crystal & space group & case & functional & energy of substitution [eV] \\
\hline
nickel indium carbide Ni$_{6}$In$_{2}$C & P4/mmm & C-site Cl (Cl$_{\mathrm{C}}$), substitution level 1/4 & DFT-PBEsol & 1.40 \\
Hf6CN & P-31c & Zr substituting for Hf, 1 in 24 & DFT-PBEsol & 0.02 \\
ordered Mg$_{0.125}$Cd$_{0.875}$Te & Cm & Te-site As (As$_{\mathrm{Te}}$) (site 3 of 8), substitution level 1/24 & DFT-PBEsol & 1.44 \\
niobium telluride Nb$_{5}$Te$_{4}$ & I4/m & Nb-site Ga (Ga$_{\mathrm{Nb}}$) (12-fold site), substitution level 1/25 & DFT-PBEsol & 1.08 \\